Simulation summary

Q: What does DFT-PBEsol give for the band of the bend of OH bonded to two Al (the 3rd highest in wavenumber of 4 such; one mode per cell) at the reacting site after the step O-H* + Si(nPr)Cl3 → O-Si(nPr)Cl2* + HCl on surface-hydroxylated α-Al2O3(0001) with bridge-bonded OH at an areal density of 15.3 nm⁻² (cell area 1.4 nm²) (remark: not checked against measurements; the product may have lower forms; rough, from few k-points)?
A: The per-cell infrared absorption intensity summed over x and y in the surface plane is 41 km/mol.

Task: estimate the PBEsol on HSE06 geometries result for the gallium–fluorine complex (Ga_Mg–F_O) in MgO (Fm-3m, No. 225) (charge +1, spin 1/2, about C4v symmetry, nucleus: F with 5 Mg at 1.95 to 2.21 Å, part of the defect, 2.55 Å from the atom with the most spin) (remark: this charge is never the stable one).
Answer: net spin within the atom's Voronoi cell 0.083 electrons